Computed values

Compound & Space group & Theory & Result \\
\hline
lithium chromium nitride (LiCr₄N₅) & R3̄m, no. 166 & DFT (r2SCAN) & theoretical energy band gap 0.00 eV \\
cesium palladium selenide (CsPdSe) & C2/m, no. 12 & DFT (r2SCAN) & shear modulus G 8 GPa; modulus of elasticity 20 GPa \\